Q: What does ωB97M-V/SMD//B3LYP-D4 give for Si–Ge bond cleavage by aqueous HF₂⁻ in Si(OSiH₃)(GeH₃)₂-GeH₃ (a cluster model of SiGe beneath its native oxide) (plus 3 explicit H2O, etchant conc. 1 M, proceeding associatively) (remark: this method missed its lab check)?
A: The Gibbs energy of the fourth transition state relative to the separated reactants (2 H transfers, 25 °C) is 49.0 kJ/mol and the Gibbs energy of the product complex relative to the separated reactants (25 °C) is -79.7 kJ/mol.

Q: What does ωB97M-V/C-PCM//B3LYP-D4 give for aqueous-phase scission of the silicon–germanium bond in SiF₃-GeH₃ (a molecular model for SiGe) by the F⁻ ion (plus 3 explicit H2O, etchant conc. 1 M, proceeding associatively) (remark: this method missed its lab check)?
A: The Gibbs energy of the fourth transition state relative to the separated reactants (2 H transfers, 25 °C) is -4.7 kJ/mol and the Gibbs energy of the product complex relative to the separated reactants (25 °C) is -127.6 kJ/mol.

Task: estimate the ωB97M-V/C-PCM//B3LYP-D4 result for the aqueous cleavage of the Ge-Si bond of Ge(SiH3)F2-SiH3 (a cluster model of SiGe) by F⁻ (3 further explicit waters, etchant at 1 mol/L, associative path) (remark: this method missed its lab check; in ωB97M-V/SMD it lies below a neighboring minimum, so is no barrier from that side).
Answer: Gibbs energy of the fourth transition state relative to the separated reactants (H transfer, 25 °C) 115.4 kJ/mol

Task: estimate the LC-ωPBE-D3(BJ)/SMD//B3LYP-D4 result for the breaking of the Si-N bond by OH⁻(aq) in SiN_x modeled as the cluster Si(OH)₂F-NHSiH₃ (plus 3 explicit H2O, etchant conc. 1 M, proceeding associatively) (remark: this method missed its lab check).
Answer: Gibbs energy of the fourth transition state relative to the separated reactants (Si-N breaks, 25 °C) 4.7 kJ/mol and Gibbs energy of the product complex relative to the separated reactants (25 °C) -43.8 kJ/mol

Task: estimate the ωB97M-V/SMD//B3LYP-D4 result for HF-promoted Si–N hydrolysis of the silicon nitride model cluster Si(NH₂)₃-NHSiH₃ in water (plus 3 explicit H2O, etchant conc. 1 M, proceeding associatively) (remark: this method missed its lab check).
Answer: Gibbs energy of the fourth transition state relative to the separated reactants (Si-N breaks, 25 °C) -11.2 kJ/mol and Gibbs energy of the product complex relative to the separated reactants (25 °C) -84.7 kJ/mol

Q: What does r2SCAN-D4/SMD//B3LYP-D4 give for aqueous-phase rupture of the Si–O linkage in SiF₃-OGe(OH)₃, a cluster mimicking the oxide on SiGe, by HF in the presence of H₃O⁺ (extra explicit H2O: 3, etchant: 1 mol/L, preassociated, mechanism: associative) (remark: this method missed its lab check)?
A: The Gibbs energy of the fourth transition state relative to the separated reactants (Si-O breaks, 25 °C) is 27.3 kJ/mol and the Gibbs energy of the product complex relative to the separated reactants (25 °C) is 17.0 kJ/mol.

Task: estimate the PBE0-D3(BJ)/SMD//B3LYP-D4 result for H₃PO₄-mediated hydrolytic scission of the Si–O bond in aqueous Si(OH)₃-OAl(OH)₂(H₂O) (a molecular model of aluminum silicate) (plus 3 explicit H2O, etchant conc. 1 M, proceeding associatively) (remark: this method missed its lab check; includes the metal's uptake of water; the metal may hold too few waters; forms with a further bridge, which can be much lower, were left out).
Answer: Gibbs energy of the fourth transition state relative to the separated reactants (Si-O breaks, 25 °C) 48.8 kJ/mol and Gibbs energy of the product complex relative to the separated reactants (25 °C) 5.6 kJ/mol

Task: estimate the PBE0-D3(BJ)/SMD//B3LYP-D4 result for the aqueous cleavage of the Si-O bond of Si(OH)F2-OSiH3 (a cluster model of SiO2) by water (helped by acetic acid) (3 further explicit waters, etchant at 1 mol/L, associative path) (remark: this method missed its lab check; in ωB97M-V/SMD it lies below a neighboring minimum, so is no barrier from that side).
Answer: Gibbs energy of the fourth transition state relative to the separated reactants (Si-O breaks, 25 °C) 40.2 kJ/mol

Q: What does ωB97M-V/C-PCM//B3LYP-D4 give for the breaking of the Si–N bond by aqueous HF in a Si(OSiH₃)(NH₂)₂-NHSiH₃ cluster representing silicon oxynitride (plus 3 explicit H2O, etchant conc. 1 M, proceeding associatively) (remark: this method missed its lab check)?
A: The Gibbs energy of the fourth transition state relative to the separated reactants (H transfer, 25 °C) is -5.8 kJ/mol, the Gibbs energy of the fourth intermediate relative to the separated reactants (adduct, 25 °C) is -14.9 kJ/mol, the Gibbs energy of the fifth transition state relative to the separated reactants (Si-N breaks, 25 °C) is -12.4 kJ/mol and the Gibbs energy of the product complex relative to the separated reactants (25 °C) is -89.6 kJ/mol.

Q: What does LC-ωPBE-D3(BJ)/SMD//B3LYP-D4 give for aqueous Ge–O bond hydrolysis in the SiGe oxide cluster model GeF₃-OSiH₃ (associative pathway in pure water, 3 extra explicit H2O) (remark: this method missed its lab check)?
A: The Gibbs energy of the fourth transition state relative to the separated reactants (Ge-O breaks, 25 °C) is 2.4 kJ/mol and the Gibbs energy of the product complex relative to the separated reactants (25 °C) is -21.2 kJ/mol.

Q: What does r2SCAN-D4/SMD//B3LYP-D4 give for the aqueous cleavage of the B-N bond of B(OH)2-NHBH2 (a cluster model of boron nitride) by HF with H3O⁺ (extra explicit H2O: 3, etchant: 1 mol/L, preassociated, mechanism: associative) (remark: this method missed its lab check)?
A: The Gibbs energy of the fourth transition state relative to the separated reactants (B-N breaks and H transfer, 25 °C) is 34.3 kJ/mol and the Gibbs energy of the product complex relative to the separated reactants (25 °C) is -6.0 kJ/mol.

Q: What does ωB97M-V/SMD//B3LYP-D4 give for the reaction SiF₃-OH + H2O (Si–O cleavage, aq) (associative pathway in pure water, 3 extra explicit H2O) (remark: this method missed its lab check)?
A: The Gibbs energy of the fourth transition state relative to the separated reactants (Si-O breaks, 25 °C) is 20.4 kJ/mol and the Gibbs energy of the product complex relative to the separated reactants (25 °C) is 7.7 kJ/mol.

Task: estimate the ωB97M-V/SMD//B3LYP-D4 result for the aqueous reaction of H₃PO₄ with Si(NH₂)₂F–NHSiH₃ (a molecular model of silicon nitride) to cleave the Si–N linkage (plus 4 explicit H2O, etchant conc. 1 M, proceeding associatively) (remark: this method missed its lab check; in ωB97M-V/SMD it lies below a neighboring minimum, so is no barrier from that side).
Answer: Gibbs energy of the fourth transition state relative to the separated reactants (H transfer, 25 °C) -61.2 kJ/mol

Q: What does r2SCAN-D4/SMD//B3LYP-D4 give for the cleavage of the Si–O bond by aqueous H₂F₃⁻ in the SiF₃-OSi(OH)₃ cluster model of SiO₂ (plus 3 explicit H2O, etchant conc. 1 M, proceeding associatively) (remark: this method missed its lab check)?
A: The Gibbs energy of the fourth transition state relative to the separated reactants (Si-O breaks and H transfer, 25 °C) is -34.5 kJ/mol and the Gibbs energy of the product complex relative to the separated reactants (25 °C) is -70.8 kJ/mol.

Task: estimate the ωB97M-V/C-PCM//B3LYP-D4 result for aqueous-phase scission of the vanadium–oxygen bond in VO(OH)₂-OVO(OH)₂ (a molecular model for V₂O₅) by H₂O₂ (whose oxygen–oxygen bond stays intact) (explicit solvation by 3 further H2O, 1 mol dm⁻³ etchant, mechanism in which the metal first coordinates the new ligand) (remark: this method missed its lab check; includes the metal's uptake of water; the metal may hold too few waters; forms with a further bridge, which can be much lower, were left out).
Answer: Gibbs energy of the fourth transition state relative to the separated reactants (H transfer, 25 °C) 41.7 kJ/mol, Gibbs energy of the fourth intermediate relative to the separated reactants (with the bond whole and a new group other than water on the metal, 25 °C) 29.8 kJ/mol, Gibbs energy of the fifth transition state relative to the separated reactants (V-O breaks, 25 °C) 50.9 kJ/mol and Gibbs energy of the product complex relative to the separated reactants (25 °C) 28.9 kJ/mol

Task: estimate the PBE0-D3(BJ)/SMD//B3LYP-D4 result for the breaking of the Si-N bond by NH₂O⁻(aq) in SiN_x modeled as the cluster SiF₃-N(SiH₃)₂ (plus 3 explicit H2O, etchant conc. 1 M, proceeding associatively) (remark: this method missed its lab check).
Answer: Gibbs energy of the fourth transition state relative to the separated reactants (Si-O forms, 25 °C) -31.8 kJ/mol, Gibbs energy of the fourth intermediate relative to the separated reactants (adduct, 25 °C) -54.7 kJ/mol, Gibbs energy of the fifth transition state relative to the separated reactants (H transfer, 25 °C) -45.6 kJ/mol, Gibbs energy of the fifth intermediate relative to the separated reactants (adduct, 25 °C) -52.2 kJ/mol and Gibbs energy of the product complex relative to the separated reactants (25 °C) -86.8 kJ/mol

Task: estimate the PBE0-D3(BJ)/SMD//B3LYP-D4 result for the aqueous cleavage of the Hf-O bond of Hf(OH)3-OZr(OH)3 (a cluster model of doped or mixed HfO2) by H3PO4 (explicit solvation by 3 further H2O, 1 mol dm⁻³ etchant, mechanism in which the metal first coordinates the new ligand) (remark: this method missed its lab check; in ωB97M-V/SMD it lies below a neighboring minimum, so is no barrier from that side; includes the metal's uptake of water; the metal may hold too few waters; forms with a further bridge, which can be much lower, were left out).
Answer: Gibbs energy of the fourth transition state relative to the separated reactants (2 H transfers, 25 °C) -85.0 kJ/mol and Gibbs energy of the fifth transition state relative to the separated reactants (Hf-O breaks, 25 °C) -69.9 kJ/mol

Task: estimate the ωB97M-V/SMD//B3LYP-D4 result for the aqueous cleavage of the Si-N bond of Si(NH2)3-NHSiH3 (a cluster model of silicon nitride) by water (helped by acetic acid) (plus 3 explicit H2O, etchant conc. 1 M, proceeding associatively) (remark: this method missed its lab check).
Answer: Gibbs energy of the fourth transition state relative to the separated reactants (Si-N breaks, 25 °C) -4.0 kJ/mol and Gibbs energy of the product complex relative to the separated reactants (25 °C) -102.4 kJ/mol

Q: What does r2SCAN-D4/SMD//B3LYP-D4 give for the aqueous Si(CH₂SiH₃)₂(OH)-CH₂SiH₃ + H₃O⁺ acid hydrolysis reaction (Si–C cleavage, cluster model of SiC or SiCO) (1 M etchant, +3 explicit H2O, dissociative route) (remark: this method missed its lab check; no saddle was found, so a constrained structure stands in for it; in ωB97M-V/SMD it lies below a neighboring minimum, so is no barrier from that side; probably too high, as the hydronium must stay beside the bond)?
A: The Gibbs energy of the fourth transition state relative to the separated reactants (Si-O forms and H transfer, 25 °C) is 102.6 kJ/mol.

Q: What does ωB97M-V/SMD//B3LYP-D4 give for the aqueous cleavage of the Si-N bond of Si(NH2)2(OH)-NHSiH3 (a cluster model of silicon nitride) by water (helped by NH4⁺) (plus 3 explicit H2O, etchant conc. 1 M, proceeding associatively) (remark: this method missed its lab check)?
A: The Gibbs energy of the fourth transition state relative to the separated reactants (Si-N breaks, 25 °C) is 11.8 kJ/mol and the Gibbs energy of the product complex relative to the separated reactants (25 °C) is -56.2 kJ/mol.

Task: estimate the ωB97M-V/C-PCM//B3LYP-D4 result for the breaking of the Si–O bond by aqueous HF in a SiF₃-OSi(NH₂)₃ cluster representing silicon oxynitride (plus 3 explicit H2O, etchant conc. 1 M, proceeding associatively) (remark: this method missed its lab check).
Answer: Gibbs energy of the fourth transition state relative to the separated reactants (H transfer, 25 °C) -0.1 kJ/mol, Gibbs energy of the fourth intermediate relative to the separated reactants (adduct, 25 °C) -12.0 kJ/mol, Gibbs energy of the fifth transition state relative to the separated reactants (Si-O breaks, 25 °C) -11.9 kJ/mol and Gibbs energy of the product complex relative to the separated reactants (25 °C) -31.3 kJ/mol